First-principles data

HSE06 on r2SCAN geometries run on amorphous InZnO_x (In/Zn = 1/1), metal atom (of those within 4 Å) whose 1s level changes most at interstitial H (charge +1) (remark: such values missed their lab check, which had only other elements; a learned potential made the glass; most sites include a lasting rearrangement of the glass) finished: mean absolute nuclear quadrupole coupling constant C_Q of indium-115 across 8 sites where that atom is indium = 181 MHz, min abs(C_Q) for ¹¹⁵In over 8 sites where that atom is In = 57 MHz, highest absolute value of C_Q(¹¹⁵In) across 8 sites occupied by indium = 341 MHz, standard deviation (1σ) of the magnitude of the ¹¹⁵In quadrupolar coupling constant C_Q over 8 In sites = 94 MHz, site-averaged magnitude of C_Q for ¹¹⁵In coordinated to 5 O (4 sites) = 252 MHz, site-averaged magnitude of C_Q for ¹¹⁵In coordinated to 6 O (4 sites) = 110 MHz
DFT-r2SCAN run on amorphous InGaZnO4 (cooled at 270 K/ps), metal atom (of those within 4 Å) whose 1s level changes most at an O vacancy (charge +2) (remark: such values missed their lab check, which had only other elements; a learned potential made the glass; some sites aren't minima in HSE06; some sites include a lasting rearrangement of the glass) finished: mean absolute nuclear quadrupole coupling constant C_Q of indium-115 across 13 sites where that atom is indium = 290 MHz, min abs(C_Q) for ¹¹⁵In over 13 sites where that atom is In = 131 MHz, highest absolute value of C_Q(¹¹⁵In) across 13 sites occupied by indium = 504 MHz, standard deviation (1σ) of the magnitude of the ¹¹⁵In quadrupolar coupling constant C_Q over 13 In sites = 104 MHz, site-averaged magnitude of C_Q for ¹¹⁵In coordinated to 4 O (4 sites) = 375 MHz, site-averaged magnitude of C_Q for ¹¹⁵In coordinated to 5 O (7 sites) = 272 MHz
LAK on r2SCAN geometries run on amorphous In-Ga oxide (In:Ga = 1:2), metal with a share of the trapped electrons at an O vacancy holding one H (charge -1; with two electrons trapped on metals) (remark: such values missed their lab check, which had only other elements; a learned potential made the glass; some sites may ionize in a larger cell; most sites are probably less stable than at charge +1) finished: mean absolute nuclear quadrupole coupling constant C_Q of indium-115 across 8 sites where that atom is indium = 301 MHz, min abs(C_Q) for ¹¹⁵In over 8 sites where that atom is In = 183 MHz, highest absolute value of C_Q(¹¹⁵In) across 8 sites occupied by indium = 491 MHz, standard deviation (1σ) of the magnitude of the ¹¹⁵In quadrupolar coupling constant C_Q over 8 In sites = 101 MHz
HSE06 on r2SCAN geometries run on amorphous In-Ga-Zn oxide (In:Ga:Zn = 3:1:2), metal with a share of the trapped electrons at an O vacancy holding one H (charge -1; with two electrons trapped on metals) (remark: such values missed their lab check, which had only other elements; a learned potential made the glass; most sites may ionize in a larger cell; some sites include a lasting rearrangement of the glass; most sites are probably less stable than at charge +1) finished: mean absolute nuclear quadrupole coupling constant C_Q of indium-115 across 16 sites where that atom is indium = 275 MHz, min abs(C_Q) for ¹¹⁵In over 16 sites where that atom is In = 88 MHz, highest absolute value of C_Q(¹¹⁵In) across 16 sites occupied by indium = 432 MHz, standard deviation (1σ) of the magnitude of the ¹¹⁵In quadrupolar coupling constant C_Q over 16 In sites = 100 MHz, site-averaged magnitude of C_Q for ¹¹⁵In coordinated to 3 O (6 sites) = 339 MHz, site-averaged magnitude of C_Q for ¹¹⁵In coordinated to 4 O (4 sites) = 277 MHz
HSE06 on r2SCAN geometries run on amorphous 5:1:3 indium-gallium-zinc oxide, nearest metal to an H on metal at an O vacancy holding two H (charge 0) (remark: such values missed their lab check, which had only other elements; a learned potential made the glass; some sites include a lasting rearrangement of the glass) finished: mean absolute nuclear quadrupole coupling constant C_Q of indium-115 across 6 sites where that atom is indium = 299 MHz, min abs(C_Q) for ¹¹⁵In over 6 sites where that atom is In = 188 MHz, highest absolute value of C_Q(¹¹⁵In) across 6 sites occupied by indium = 462 MHz, standard deviation (1σ) of the magnitude of the ¹¹⁵In quadrupolar coupling constant C_Q over 6 In sites = 108 MHz
DFT-r2SCAN run on amorphous InZnO_x (In/Zn = 2/1), metal with a share of the trapped electrons at an O vacancy (charge 0) (remark: such values missed their lab check, which had only other elements; a learned potential made the glass; some sites may ionize in a larger cell) finished: mean absolute nuclear quadrupole coupling constant C_Q of indium-115 across 7 sites where that atom is indium = 196 MHz, min abs(C_Q) for ¹¹⁵In over 7 sites where that atom is In = 132 MHz, highest absolute value of C_Q(¹¹⁵In) across 7 sites occupied by indium = 245 MHz, standard deviation (1σ) of the magnitude of the ¹¹⁵In quadrupolar coupling constant C_Q over 7 In sites = 45 MHz
HSE06 on r2SCAN geometries run on amorphous 1:1:2 indium-gallium-zinc oxide, metal atom (of those within 4 Å) whose 1s level changes most at interstitial H (charge +1) (remark: such values missed their lab check, which had only other elements; a learned potential made the glass; some sites include a lasting rearrangement of the glass) finished: mean absolute nuclear quadrupole coupling constant C_Q of indium-115 across 4 sites where that atom is indium = 184 MHz, min abs(C_Q) for ¹¹⁵In over 4 sites where that atom is In = 119 MHz, highest absolute value of C_Q(¹¹⁵In) across 4 sites occupied by indium = 242 MHz, standard deviation (1σ) of the magnitude of the ¹¹⁵In quadrupolar coupling constant C_Q over 4 In sites = 62 MHz
DFT-r2SCAN run on amorphous 4:2:3 indium-gallium-zinc oxide, nearest metal to an H on metal at an O vacancy holding two H (charge +2) (remark: such values missed their lab check, which had only other elements; a learned potential made the glass) finished: mean absolute nuclear quadrupole coupling constant C_Q of indium-115 across 4 sites where that atom is indium = 265 MHz, min abs(C_Q) for ¹¹⁵In over 4 sites where that atom is In = 195 MHz, highest absolute value of C_Q(¹¹⁵In) across 4 sites occupied by indium = 346 MHz, standard deviation (1σ) of the magnitude of the ¹¹⁵In quadrupolar coupling constant C_Q over 4 In sites = 72 MHz
LAK on r2SCAN geometries run on amorphous In-Ga-Zn oxide (In:Ga:Zn = 1:1:4), metal atom (of those within 4 Å) whose 1s level changes most at an O vacancy (charge +2) (remark: such values missed their lab check, which had only other elements; a learned potential made the glass; some sites include a lasting rearrangement of the glass) finished: mean absolute nuclear quadrupole coupling constant C_Q of indium-115 across 4 sites where that atom is indium = 256 MHz, min abs(C_Q) for ¹¹⁵In over 4 sites where that atom is In = 185 MHz, highest absolute value of C_Q(¹¹⁵In) across 4 sites occupied by indium = 328 MHz, standard deviation (1σ) of the magnitude of the ¹¹⁵In quadrupolar coupling constant C_Q over 4 In sites = 72 MHz
LAK on r2SCAN geometries run on amorphous 3:2:1 indium-gallium-zinc oxide, nearest metal to an H on metal at an O vacancy holding one H (charge -1; with two electrons trapped on metals) (remark: such values missed their lab check, which had only other elements; a learned potential made the glass; most sites may ionize in a larger cell; some sites include a lasting rearrangement of the glass; most sites are probably less stable than at charge +1) finished: mean absolute nuclear quadrupole coupling constant C_Q of indium-115 across 4 sites where that atom is indium = 237 MHz, min abs(C_Q) for ¹¹⁵In over 4 sites where that atom is In = 111 MHz, highest absolute value of C_Q(¹¹⁵In) across 4 sites occupied by indium = 367 MHz, standard deviation (1σ) of the magnitude of the ¹¹⁵In quadrupolar coupling constant C_Q over 4 In sites = 122 MHz
LAK on r2SCAN geometries run on amorphous 2:1:1 indium-gallium-zinc oxide, metal with a share of the trapped electrons at an O vacancy (charge 0) (remark: such values missed their lab check, which had only other elements; a learned potential made the glass; some sites may ionize in a larger cell; some sites include a lasting rearrangement of the glass) finished: mean absolute nuclear quadrupole coupling constant C_Q of indium-115 across 29 sites where that atom is indium = 239 MHz, min abs(C_Q) for ¹¹⁵In over 29 sites where that atom is In = 124 MHz, highest absolute value of C_Q(¹¹⁵In) across 29 sites occupied by indium = 412 MHz, standard deviation (1σ) of the magnitude of the ¹¹⁵In quadrupolar coupling constant C_Q over 29 In sites = 77 MHz, site-averaged magnitude of C_Q for ¹¹⁵In coordinated to 3 O (5 sites) = 276 MHz, site-averaged magnitude of C_Q for ¹¹⁵In coordinated to 4 O (16 sites) = 235 MHz
LAK on r2SCAN geometries run on amorphous 5:1:6 indium-gallium-zinc oxide, metal atom (of those within 4 Å) whose 1s level changes most at interstitial H (charge +1) (remark: such values missed their lab check, which had only other elements; a learned potential made the glass; some sites include a lasting rearrangement of the glass) finished: mean absolute nuclear quadrupole coupling constant C_Q of indium-115 across 8 sites where that atom is indium = 210 MHz, min abs(C_Q) for ¹¹⁵In over 8 sites where that atom is In = 124 MHz, highest absolute value of C_Q(¹¹⁵In) across 8 sites occupied by indium = 280 MHz, standard deviation (1σ) of the magnitude of the ¹¹⁵In quadrupolar coupling constant C_Q over 8 In sites = 63 MHz